Q: What does DFT (r2SCAN) give for Ta4GeC3 (space group P-43m, no. 215) (+1.5% uniaxial strain along [001])?
A: The N(E) within ~0.2 eV of EF is 0.339 states/eV per atom, the E_strained − E_unstrained is 1.857 meV per atom and the uniaxial stress (tension positive) is 2.500 GPa.